Computed values

## CeAg2Cd intermetallic (space group Fm-3m), on the lattice of CeAg2In
r2SCAN meta-GGA results
remark: doubtful
lowest optical phonon frequency at Γ (imaginary shown as negative): 63.38 cm-1

## Ti6Se5O (space group P-62m)
LAK results
density of states within about 0.4 eV of the Fermi energy: 0.257 states/eV per atom